Compound	Space group	Case	Theory	Remark	Pairwise interaction energy ΔE_int (positive = repulsive) [eV]
Ga3Al9O16N2	P1	dopants far apart	r²SCAN+D3(BJ)	doubtful: it includes the strain energy of another functional's geometry	0.069
Al7SnSe6S2	P3m1	close pair	rev-vdW-DF2	doubtful: it includes the strain energy of another functional's geometry	-0.094
Na5MgAg2O4	P1	middle pair	PBE	doubtful: it includes the strain energy of another functional's geometry	-0.263
Sc6Ga2CN7	Cm	dopants far apart	PBE	doubtful	0.397
Y6Sc6In3Si2N13	Cm	dopants close together	LDA	doubtful: it includes the strain energy of another functional's geometry	-3.338
Zn7InS8	P3m1	middle pair	PBEsol	-	-0.168
Al8GeP7	P-4m2	far pair	r²SCAN	doubtful: it includes the strain energy of another functional's geometry	-0.231
Ge3Si8P	Cm	dopants far apart	PBE	doubtful: the cells may differ in a second way, such as a distortion that only some of them made, so their differences needn't come from the stated change	0.001
GeAs5Te9	P1	dopants close together	LDA	doubtful: it includes the strain energy of another functional's geometry	-0.056
Y4Sc2In2SN7	Cm	dopants close together	r²SCAN	doubtful	-0.604
HfNb8N9	I41md	dopants far apart	SCAN	doubtful: it includes the strain energy of another functional's geometry	0.043
Ga8GeAs7	P-4m2	far pair	PBEsol	doubtful	0.223
GaGe8Si3	P1	dopants far apart	GFN1-xTB (tight binding)	-	-0.398
Si6CN7	P-3	far pair	PBEsol+D3	doubtful: it includes the strain energy of another functional's geometry	-0.131
Ti6Si6C11As	Cm	dopants close together	PBEsol	-	-0.695
Ge3Si3SeN7	R3	dopants close together	RPBE	doubtful: it includes the strain energy of another functional's geometry	-2.940
Al13Ge2P12As3	P1	dopants far apart	CHGNet 0.3.0+D3(BJ) (machine-learned potential)	-	-0.023
B9GeAl2Sb12	P3m1	intermediate defect pair	r²SCAN	doubtful: it includes the strain energy of another functional's geometry	-0.904
Zr2Mo2S7Br	Pm	close pair	MACE-MPA-0 (machine-learned potential)	doubtful: it includes the strain energy of another functional's geometry	0.128
Ta2Pt2S5ClSe2	Cm	dopants close together	PBE+D3(BJ)	doubtful: the reference from which the result counts may be unsound	-1.104
Ga7HgAs8	P-4m2	dopants far apart	PBE	doubtful	0.157
Si8C7N	P-4m2	dopants far apart	PBE	doubtful: it includes the strain energy of another functional's geometry	0.295
Sn3Si15Ge16Sb2	Cm	dopants close together	LDA	doubtful: it includes the strain energy of another functional's geometry	-0.007
Al6InGeP6As2	P1	intermediate defect pair	CHGNet 0.3.0 (machine-learned potential)	-	0.005
Ge15P	C2/m	dopants far apart	AM05	doubtful: it includes the strain energy of another functional's geometry	-0.011
Y6O8Cl	P1	close pair	optB88-vdW	doubtful: it includes the strain energy of another functional's geometry	0.218
BiSi15	P1	intermediate defect pair	LDA	doubtful: the reference from which the result counts may be unsound	0.363
Si9C8As	Cm	dopants close together	vdW-DF-cx	doubtful: it includes the strain energy of another functional's geometry	-0.878
Sc8Al7Au	Fd-3m	dopants far apart	r²SCAN	doubtful	0.112
Zr4Nb2CN5	P3m1	dopants far apart	PBEsol	doubtful	-0.480
Pt9AuHg2P2	Cm	dopants far apart	PET-OMat-S (machine-learned potential)	-	0.420
NiPt7	Fmmm	dopants close together	PET-OMat-S (machine-learned potential)	-	0.029